DFT results

According to DFT (r2SCAN), rhombohedral Na4CuP2 [No. 166] has a density of 2.177 g/cm³, a mean distance to the nearest neighbour of 2.587 Å, a lattice constant a of 4.849 Å, a lattice constant c of 24.44 Å and a mean distance from the Cu site to its 2 nearest neighbours of 2.134 Å. At the DFT (r2SCAN) level, cubic Zr6CuSn [No. 200] shows a density of 7.136 g/cm³, a mean distance to the nearest neighbour of 2.800 Å, a lattice constant a of 5.537 Å and a mean distance from the Cu site to its 12 nearest neighbours of 3.081 Å. According to r2SCAN+rVV10, monoclinic ZnHg2S2Se [No. 5] has a density of 7.380 g/cm³, a mean distance to the nearest neighbour of 2.397 Å, a lattice constant a of 6.508 Å, a lattice constant b of 4.445 Å, a lattice constant c of 9.528 Å and a β of the conventional cell of 95.51 °. At the DFT (r2SCAN) level, cubic Hf2Fe6B [No. 225] shows a density of 10.47 g/cm³, a mean distance to the nearest neighbour of 2.148 Å, a lattice constant a of 7.640 Å and a mean distance from the Fe site to its first shell of neighbours of 1.990 Å. According to DFT (r2SCAN), orthorhombic MoS3 (molybdenum trisulfide) [No. 74] has a density of 4.140 g/cm³, a mean distance to the nearest neighbour of 2.231 Å, a lattice constant a of 6.839 Å, a lattice constant b of 8.046 Å and a mean distance from the S site to its first shell of neighbours of 2.200 Å. At the DFT (r2SCAN) level, orthorhombic ZrO2 (zirconia) [No. 60] shows a density of 5.475 g/cm³, a mean distance to the nearest neighbour of 2.047 Å, a lattice constant a of 4.999 Å, a lattice constant b of 5.717 Å, a lattice constant c of 5.231 Å and a mean distance from the Zr site to its 6 nearest neighbours of 2.115 Å. In experiments on ZrO2 (phase not stated), the density is 6.1 g/cm³ (ceramic, approximate value). According to DFT (r2SCAN), monoclinic YTaO4 (yttrium tantalate) [No. 4] has a density of 7.770 g/cm³, a mean distance to the nearest neighbour of 2.039 Å, a lattice constant a of 5.157 Å, a lattice constant b of 5.193 Å, a lattice constant c of 5.373 Å and a β of the conventional cell of 97.41 °. Experimentally, YTaO4 (phase not stated) has a density of 7.5 g/cm³ (Nb-activated phosphor). At the DFT (PBEsol) level, rhombohedral FrNa2Ag3Sb2 [No. 166] shows a density of 5.886 g/cm³, a mean distance to the nearest neighbour of 3.018 Å, a lattice constant a of 5.800 Å, a lattice constant c of 24.29 Å and a mean distance from the Na site to its 14 nearest neighbours of 3.597 Å.